Simulation summary

We ran PBEsol on rescaled r²SCAN geometries on the O_i–O_i defect pair in ruthenium metal (Ru) (space group No. 194) (96-site supercell, 2.48 Å apart, sharing 1 host neighbour, each O beside 4 Ru) (remark: not checked against measurements; the interaction reaches far, so further shells and periodic images may matter) and found that its binding energy (positive if they attract) is 0.039 eV.

We ran hybrid DFT (HSE06) on the P(O) defect in magnesia (MgO) (space group No. 225) (charge 0, spin 1/2, about D3d symmetry, nucleus: P with 6 Mg at 2.31 Å, part of the defect and with the most spin) and found that its net spin on the atom (in its Voronoi cell) is 0.594 electrons, its net s spin on the atom (in its PAW sphere) is 0.007 electrons, its net p spin on the atom (in its PAW sphere) is 0.387 electrons and its net d spin on the atom (in its PAW sphere) is 0.001 electrons.

We ran r²SCAN-D4/SMD//B3LYP-D4 with no outer waters on the aqueous equilibrium [Cu(H2O)6]²⁺ + CH5N ⇌ [Cu(CH5N)(H2O)5]²⁺ + H2O (ligand, in any protonation state: methylamine) (remark: the same calculation in ωB97M-V/SMD missed its lab check; the method's mean absolute error on like measurements is 8.8 log units) and found that its log10 of the binding constant at 25 °C is 8.7.

When a vacancy of Mo beside O on S's site in free-standing monolayer 2H-MoS2 is calculated with r²SCAN+rVV10 with spin–orbit coupling (remark: such values missed their lab check), the transition level above valence band (+1/0) is -0.11 eV, the transition level below conduction band (+1/0) is 1.84 eV, the transition level relative to the vacuum level (+1/0) is -6.24 eV, the transition level above valence band (0/-1) is 0.93 eV, the transition level below conduction band (0/-1) is 0.80 eV and the transition level relative to the vacuum level (0/-1) is -5.19 eV.

We ran hybrid DFT (HSE06) on an interstitially incorporated O2 molecule in amorphous indium-gallium oxide (In:Ga molar ratio of 1:1) (at a site beside a void where it rests at charge 0 as a triplet O2 molecule, with O bonded to no metal, and O bonded to no metal) (remark: a learned potential made the glass; not checked against measurements, and a related check on crystals missed; one site in one model) and found that its transition level below conduction band (0/-2) is 0.10 eV, its transition level below conduction band (0/-1) is 0.39 eV and its transition level below conduction band (-1/-2) is -0.20 eV.

When *CNHC → *CNC + *H over Ni(111) is calculated with harmonic transition-state theory on r²SCAN+rVV10//rev-vdW-DF2 (remark: the same calculation in rev-vdW-DF2 missed its lab check on barriers), the log10 of the forward rate constant in s⁻¹ (200 °C) is 0.7, the log10 of the forward rate constant in s⁻¹ (300 °C) is 2.9, the log10 of the forward rate constant in s⁻¹ (400 °C) is 4.4 and the log10 of the backward rate constant in s⁻¹ (300 °C, per site at unit coverages) is -0.2.

We ran RPBE-D3//r²SCAN+rVV10 on CF adsorbed at the bare (0001) face of α-Al2O3 (coverage 0.73 per nm², reacted: split into C (on Al and O) and F (on Al), 1 C-F bond opened) (remark: not checked against measurements; other products may be lower) and found that its reactive adsorption energy from the gas (negative if exothermic) is -2.66 eV.

When the N(O) defect in α-quartz germanium oxide (space group No. 152) (charge 0, spin 1/2, about C1 symmetry, nucleus: O with 2 Ge at 1.74 Å, 2.85 Å from the atom with the most spin) is calculated with PBEsol on HSE06 geometries, the isotropic ¹⁷O hyperfine coupling a is -3.15 MHz, the axial ¹⁷O hyperfine coupling b (A∥ = a + 2b) is -1.23 MHz, the quadrupole coupling eQVzz/h of ¹⁷O is -7.34 MHz and the net spin on the atom (in its Voronoi cell) is 0.005 electrons.